{"formula": "α-cristobalite SiO2(101) surface with 4.9 single silanol groups per nm²", "case": "band of the Si-O stretch of OH bonded to Si (mixed with the motion of the slab's own bonds; the higher in wavenumber of 2 such; 2 modes per cell) at the reacting site after the step O-SiMe3* + HfCl4 → O-HfCl3* + SiMe3Cl (earlier: SiMe3(NMe2) binds at O-H and loses NMe2 as HNMe2), 1.6 nm² cell", "xc": "rev-vdW-DF2", "remark": "not checked against measurements; the product may have lower forms", "infrared intensity (per cell, field normal to the surface) [km/mol]": 2.7}